Simulation summary

LaCrThN4 (space group I4mm)
functional: r2SCAN
crystallographic density Dx: 8.69 g/cm3
formation energy ΔEcp relative to the most competing phases: 142 meV/atom
atomization energy per atom: 5.95 eV/atom
DOS at EF: 0.23 per eV per atom